First-principles data

## BeCd2Te3 (Cmc21), on the lattice of BeHg2Te3
DD-r2SCANH results
calculated smallest direct gap: 2.487 eV
median energy of the optical transitions: 5.448 eV

## Hg3Zn3S2Se4 (Cm)
HSE06 results
density: 6.501 g/cm³
mean distance to the nearest neighbour: 2.457 Å
lattice constant a: 15.33 Å
lattice constant b: 4.128 Å
lattice constant c: 9.868 Å
β of the conventional cell: 105.5 °

## TiAl3-type TaPd₃, at 20 GPa
r2SCAN-L results
calculated band gap: 0.00 eV

## KLiZnO₂ (C2/m)
HSE06 results
calculated smallest direct gap: 3.946 eV

## AlCo (Pnma)
BEEF-vdW results
density of states within about 0.2 eV of the Fermi level: 0.941 states/eV per atom

## RuAuCu₄ (Pmmm)
PET-OMat-S (machine-learned potential) results
volume: 13.3 Å³ per atom

## Sr₄Zr₃O₁₀ (I4/mmm), +3% uniaxial strain along [100]
PBEsol results
mean electron mass: 0.52 electron masses

## Li₂CoInF₇ (Ima2)
PBE+U results
lattice constant a: 10.83 Å
lattice constant b: 6.968 Å
lattice constant c: 7.893 Å

## TlSe-type In₀.₅Ga₀.₅Se, started as I4cm
WC results
energy of formation: -0.54 eV per atom

## Ga₄B₃N₆P (R3m)
r²SCAN results
volume: 10.0 Å³ per atom

## Cs₂BaCdAs₂ (C2)
PBEsol results
remark: doubtful
hole mass (harmonic mean over directions): 2.887 m_e

## Ir4Mn (R-3m)
PBEsol+DMFT results
remark: not the ground state
calculated band gap: 0.00 eV

## Ag₃Ge (P6₃/mmc)
MVS results
density of states within about 0.2 eV of the Fermi level: 0.254 states/eV per atom

## NiCoGe (I4mm)
LDA results
calculated band gap: 0.00 eV

## Sr₂TiSnO₆ (Pmm2)
LDA+U results
remark: doubtful
calculated smallest direct gap: 2.709 eV

## MnAu₄Mg₃ (I4/mmm), +2.25% biaxial strain in the (001) plane, other dimensions held
PBEsol+DMFT results
largest lasting moment of a d shell in the paramagnet: 3.740 μB
largest instantaneous moment of a d shell: 3.825 μB

## LiTiPb₂O₆ (R3)
MS-B86bl results
remark: doubtful: it includes the strain energy of another functional's geometry
energy of formation: -1.54 eV per atom

## WRh (Pmma)
HSEsol results
volume: 14.2 Å³ per atom

## LaAg3AuSi2 (Amm2)
PBEsol results
density: 9.229 g/cm³
mean distance to the nearest neighbour: 2.585 Å
lattice constant a: 4.241 Å
lattice constant b: 4.284 Å
lattice constant c: 14.18 Å
mean distance from the Au site to its 2 nearest neighbours: 2.493 Å

## CaTiPb₂O₆ (P4mm), +1.5% biaxial strain in the (001) plane
GW (G0W0@PBE) results
calculated band gap: 1.40 eV

## Ti₂TaS₂Se₄ (P3m1)
r2SCAN+D3(BJ) results
volume: 21.8 Å³ per atom

## AlGeS3 (P-31m), on the lattice of InGeS3
rev-vdW-DF2 results
remark: doubtful: a control may not isolate what it is meant to, or may not be quite as described
elastic constant C44: 4.23 GPa

## Rh₂Cu₇ (P-31m)
HSE06 results
density of states within about 0.2 eV of the Fermi level: 0.262 states/eV per atom

## Ti5Ru3 (P4/mmm)
r²SCAN results
energy of formation: -0.65 eV per atom

## barium nickel trioxide (BaNiO₃) (P6₃mc), +2% biaxial strain in the (10-10) plane, other dimensions held
PBEsol results
calculated band gap: 1.07 eV

## TaNbC2 (P-6m2), at 5 GPa
optB88-vdW results
volume: 11.1 Å³ per atom

## K2Ge2Se5 (P21/c)
HSE06 results
energy of formation: -0.78 eV per atom

## RuAgF6 (R-3), -2.4% uniaxial strain along [0001]
PBEsol results
largest spin moment on one atom: 1.971 μB
energy relative to the unstrained cell: 0.419 meV/atom
uniaxial stress, positive in tension: -0.390 GPa

## ordered Sn₀.₂₅Si₀.₇₅O₂ (C2)
rigid-ion Morse (force field) results
shear modulus (Hill average): 21.66 GPa
Young's modulus (Hill average): 37.65 GPa
Poisson's ratio (Hill average): -0.131
longitudinal speed of sound in a polycrystal: 3.539 km/s
transverse speed of sound in a polycrystal: 2.643 km/s
elastic Debye temperature: 344.7 K

## CdIn2SiO6 (R3), +3% uniaxial strain along [0001]
r2SCAN+D3(BJ) results
calculated smallest direct gap: 1.863 eV

## C₆H₁₅Cl₃CuN₂O (Pna2₁), at 1.5 GPa
HSE06+D3(BJ) results
net moment: 0.04 μB per atom

## Cs4MgCdSn2 (Cm)
PET-OMAD-S (machine-learned potential) results
transverse speed of sound in a polycrystal: 1.081 km/s
elastic Debye temperature: 101.8 K